First-principles data

Q: What does HSE06 on r2SCAN+rVV10 geometries give for polar orthorhombic (Pca21) ZrO2 with Si on 6.25% of the cation sites ((001) film at -1% biaxial strain, one quasi-random Zr30Si2O64 cell, uniform polarization reversal with oxygen crossing the cation planes, through Pbcm)?
A: The calculated energy band gap (at the transition state) is 5.48 eV.

Task: estimate the HSE06 on r2SCAN+rVV10 geometries result for wurtzite AlN alloyed with In at 8.33% of the cation sites (film orientation (0001), biaxial strain -2%, one Al₄₄In₄N₄₈ SQS, switching path: uniform, via layered hexagonal).
Answer: calculated energy band gap (at the transition state) 4.36 eV